Computed values

When a Ga atom (bonded to 4 O; 3.64 Å from the defect) at an O vacancy (charge +2; the missing O was bonded to 2 Ga and 1 Zn; nearest metals Zn at 1.5 Å, Ga at 2.1 Å, Ga at 2.9 Å, Zn at 3.1 Å and Ga at 3.3 Å) in amorphous Ga-Zn-O with Ga:Zn = 1:1 is calculated with r²SCAN (remark: such values missed their lab check; a learned potential made the glass; includes a lasting rearrangement of the glass), the quadrupole interaction constant C_Q of the ⁷¹Ga nucleus is -16.7 MHz and the quadrupole asymmetry parameter η is 0.69.
We ran r²SCAN on a Ga atom (neighbours O at 1.82, 1.82, 1.89 and 1.89 Å; nearest metal In at 3.14 Å; 2.32 Å from the defect) at interstitial H (charge +1; as a hydroxyl; nearest metals Ga at 2.3 Å, In at 2.4 Å, Ga at 2.6 Å, In at 3.0 Å and In at 3.4 Å) in amorphous In-Ga-O with In:Ga = 2:1 (remark: such values missed their lab check; a learned potential made the glass) and found that its quadrupole interaction constant C_Q of the ⁷¹Ga nucleus is -20.4 MHz and its quadrupole asymmetry parameter η is 0.17.